α-Al2O3 (0001) (hydroxylated, bridging OH: 15.3 nm⁻²), Cl atom (in Cl2OV; bonded to V; accepting an H bond from O; Cl-V 2.24 Å) of the adsorbed product of the step O-H* + VOCl3 → O-VOCl2* + HCl, θ = 0.73 nm⁻² / r2SCAN ΔSCF on r2SCAN+rVV10 geometries (remark: its lab check passed, but had no case like this; the product may have lower forms) / core-level Cl 2p3/2 binding energy (from the vacuum level of the adsorbate-free surface, calibrated to one measured line) 202.60 eV